DFT results

According to r²SCAN, a Bi$_\text{Si}$ center (site 2 of 3) in monoclinic Sn$_3$Si$_3$N$_8$ [#6] (site fraction 1/6) has an a-axis length of 8.247 Å, a b-axis length of 3.226 Å, a unit cell dimension c of 8.516 Å, a mean dopant–neighbour distance over the 4 closest atoms of 2.194 Å and a volume change per atom of 5.447 %.
According to PBEsol, the (110) facet of cubic niobium monoxide [#221] (t$_{film}$ = 6.9 Å) has a density of states within about 0.2 eV of the Fermi energy of 0.751 states/eV per atom.